H at an O vacancy near the interface of SiO$_2$ with the polar faces of 4H-SiC, a-SiO$_2$, 5.0 Å from interface 1 with the Si-terminated (0001) face of 4H-SiC
functional: DFT (r2SCAN)
remark: one site in one model; not checked against measurements
binding energy (positive if bound) relative to interstitial H 4.1 Å into the amorphous SiO2 (Fermi level at the VBM of 4H-SiC): 0.92 eV
binding energy (positive if bound) relative to interstitial H 4.1 Å into the amorphous SiO2 (Fermi level at mid-gap of 4H-SiC): 0.94 eV
binding energy (positive if bound) relative to interstitial H 4.1 Å into the amorphous SiO2 (Fermi level at the CBM of 4H-SiC): 0.81 eV